Calculated properties

crystal  space group  system  theory  remark  highest-frequency Γ mode without LO–TO splitting [cm^-1]
IrAg7  Fm-3m  -1.5% biaxial strain in the (001) plane  r2SCAN  without LO-TO splitting  188